Calculated properties

## triclinic C35H24N2O14Rh2 (space group P-1, #2)
r²SCAN+rVV10 results
electrons per atom (filled shells, N 2p): 3.2
band centre from the valence band top (filled shells, N 2p): -5.67 eV
electrons per atom (filled shells, H 1s): 0.7
band centre from the valence band top (filled shells, H 1s): -6.74 eV
electrons per atom (filled shells, Rh 4d): 7.6
band centre from the valence band top (filled shells, Rh 4d): -1.82 eV

## hexagonal Rb3Ta3O6(BO3)2 (space group P-62m, #189)
r2SCAN results
electrons per atom (filled shells, O 2p): 5.0
band centre from the valence band top (filled shells, O 2p): -2.41 eV

## rhombohedral La6CoRh2Ir (space group R3, #146)
r2SCAN results
electrons per atom (filled shells, La 5d): 2.1
band centre from the Fermi level (filled shells, La 5d): -1.99 eV
electrons per atom (filled shells, La 4f): 0.2
band centre from the Fermi level (filled shells, La 4f): -1.87 eV
electrons per atom (filled shells, Co 3d): 8.0
band centre from the Fermi level (filled shells, Co 3d): -1.32 eV

## monoclinic AlGeBr5 (space group Cc, #9)
r²SCAN+rVV10 results
electrons per atom (filled shells, Al 3p): 1.5
electrons per atom (filled shells, Ge 4s): 1.9
band centre from the valence band top (filled shells, Ge 4s): -5.97 eV
electrons per atom (filled shells, Ge 4p): 1.7
electrons per atom (filled shells, Br 4p): 5.3
band centre from the valence band top (filled shells, Br 4p): -1.99 eV